Calculations on a free-standing (111) film of 5 cation layers cut from polar orthorhombic (Pca21) Hf0.5Zr0.5O2 (polar axis c, Hf and Zr in alternate planes, with 2 × (O replaced by NH) on each face per 45 Å² cell) with r2SCAN+rVV10 (remark: not checked against measurements) yield a polar displacement in the film's middle as a share of the bulk's (along the bulk's direction) of 76 %, a polar displacement of the cations relative to the anions in the film's middle (in-plane magnitude) of 0.220 Å and a polar displacement of the cations relative to the anions in the film's middle (toward the positive face) of 0.061 Å.
With r2SCAN+rVV10, we obtain for a free-standing (001) slab of polar orthorhombic (Pca21) HfO2 with 6 cation layers (in-plane lattice biaxially strained by +1.5%, c is the polar axis, negative face decorated with H⁺ and positive face with OH⁻, each at 1 per 27 Å²) (remark: not checked against measurements) a polar displacement in the film's middle as a share of the bulk's (along the bulk's direction) of 114 %, a polar displacement of the cations relative to the anions in the film's middle (in-plane magnitude) of 0.008 Å and a polar displacement of the cations relative to the anions in the film's middle (toward the positive face) of 0.315 Å.
Calculations on a free-standing (010) slab of polar orthorhombic (Pca21) ZrO2 with 8 cation layers (clean slab with relaxed in-plane lattice vectors, areas from the initial (as-cut) cell, polar axis along [001]) with r2SCAN+rVV10 (remark: not checked against measurements) yield a polar displacement in the film's middle as a share of the bulk's (along the bulk's direction) of 105 %, a polar displacement of the cations relative to the anions in the film's middle (in-plane magnitude) of 0.304 Å and a polar displacement of the cations relative to the anions in the film's middle (out-of-plane magnitude) of 0.000 Å.